First-principles data

We ran DFT-LDA on TiPtPd2Si4 (Pm, no. 6) (pressure: 10 GPa) and found that its cell parameter a is 5.733 Å, its lattice parameter b is 2.966 Å, its unit-cell edge length c is 6.417 Å, its volumetric mass density is 8.646 g/cm^3, its average nearest-neighbour interatomic distance is 2.445 Å and its Pd-site bond length averaged over the 12 nearest neighbours is 2.709 Å.
When Pt3NiSi4 (Pm, no. 6) (under biaxial strain of +2% in the (010) plane) is calculated with DFT (PBE), the cell parameter a is 5.610 Å, the lattice parameter b is 3.486 Å, the unit-cell edge length c is 6.067 Å, the volumetric mass density is 10.59 g/cm^3, the average nearest-neighbour interatomic distance is 2.401 Å and the minimum distance from Pt to its nearest neighbors is 2.375 Å.
When BiFeO2S (P4mm, no. 99) (ε_[110] = +3%, uniaxial) is calculated with DFT (PBE), the cell parameter a is 3.867 Å, the unit-cell edge length c is 5.605 Å, the volumetric mass density is 6.520 g/cm^3, the average nearest-neighbour interatomic distance is 2.142 Å, the minimum distance from Bi to its nearest neighbors is 2.375 Å and the maximum first-shell Bi–neighbour separation r_max is 2.375 Å.
We ran DFT (PBE) on In5Bi (R-3m, no. 166) and found that its cell parameter a is 5.199 Å, its unit-cell edge length c is 25.42 Å, its volumetric mass density is 6.554 g/cm^3 and its average nearest-neighbour interatomic distance is 3.111 Å.
When Zr2GeSiS2 (P-4m2, no. 115) (under biaxial strain of +0.8% in the (001) plane) is calculated with DFT (PBEsol), the cell parameter a is 3.589 Å, the unit-cell edge length c is 7.955 Å, the volumetric mass density is 5.629 g/cm^3, the average nearest-neighbour interatomic distance is 2.627 Å, the minimum distance from Ge to its nearest neighbors is 2.538 Å and the maximum first-shell Ge–neighbour separation r_max is 2.825 Å.
In the lab, unstrained BaAl4 (BaAl4 type, I4/mmm) shows a = 4.566 Å. In the lab, unstrained BaAl4 (I4/mmm) shows a density of 3.54 g/cm³ (X-ray density). When BaAl4 (I4/mmm, no. 139) (ε_[001] = -0.75%, uniaxial) is calculated with r2SCAN meta-GGA, the cell parameter a is 4.569 Å, the unit-cell edge length c is 11.25 Å, the volumetric mass density is 3.469 g/cm^3, the average nearest-neighbour interatomic distance is 2.861 Å, the minimum distance from Ba to its nearest neighbors is 3.499 Å and the maximum first-shell Ba–neighbour separation r_max is 3.623 Å.
We ran DFT (PBEsol) on CuMoN2 (P6_3/mmc, no. 194) and found that its cell parameter a is 2.893 Å, its unit-cell edge length c is 10.52 Å, its volumetric mass density is 8.169 g/cm^3 and its average nearest-neighbour interatomic distance is 2.105 Å.
We ran r2SCAN meta-GGA on GeSi2O6 (C222, no. 21) (ε_[100] = -1%, uniaxial) and found that its cell parameter a is 5.067 Å, its lattice parameter b is 9.030 Å, its unit-cell edge length c is 5.680 Å, its volumetric mass density is 2.873 g/cm^3, its average nearest-neighbour interatomic distance is 1.620 Å and its minimum distance from Si to its nearest neighbors is 1.604 Å.
We ran DFT (PBEsol) on HfZrCrN3 (Imm2, no. 44) (pressure: 4 GPa) (remark: doubtful) and found that its cell parameter a is 3.016 Å, its lattice parameter b is 3.527 Å, its unit-cell edge length c is 11.85 Å, its volumetric mass density is 9.580 g/cm^3, its average nearest-neighbour interatomic distance is 1.974 Å and its minimum distance from Cr to its nearest neighbors is 1.764 Å.
We ran DFT (PBEsol) on GaScO3 (R-3, no. 148) (ε_[11-20] = -0.75%, uniaxial) and found that its cell parameter a is 5.169 Å, its unit-cell edge length c is 13.85 Å, its volumetric mass density is 5.087 g/cm^3, its average nearest-neighbour interatomic distance is 1.965 Å, its minimum distance from Ga to its nearest neighbors is 1.943 Å and its maximum first-shell Ga–neighbour separation r_max is 2.093 Å.
We ran DFT (PBE) on CsBiZr2O6 (P4/mmm, no. 123) and found that its cell parameter a is 4.215 Å, its unit-cell edge length c is 8.341 Å, its volumetric mass density is 6.950 g/cm^3 and its average nearest-neighbour interatomic distance is 2.251 Å.
When Ga4TeSe2S (P3m1, no. 156) is calculated with PBE+D3(BJ), the cell parameter a is 3.819 Å, the unit-cell edge length c is 15.87 Å, the volumetric mass density is 4.942 g/cm^3, the average nearest-neighbour interatomic distance is 2.474 Å, the minimum distance from Te to its nearest neighbors is 2.612 Å and the maximum first-shell Te–neighbour separation r_max is 2.612 Å.